Computed values

At the r2SCAN+rVV10 level, a shorted capacitor of tetragonal (P4mm) BaTiO3 (001) between Pt(001) electrodes (17 cation planes thick, ending in TiO2, fcc Pt strained to fit the film, abrupt single-domain model, with Sn in place of all the outermost cations at its top interface, polarized toward the top interface, at the interface that the polarization points toward) (remark: not checked against measurements) shows a 2D density of Sn(film)···Pt(electrode) close contacts of 25.4 per nm², a minimum distance between Sn in the film and Pt in the electrode of 2.94 Å and a mean contact distance between the film's tin and the electrode's platinum atoms of 2.94 Å.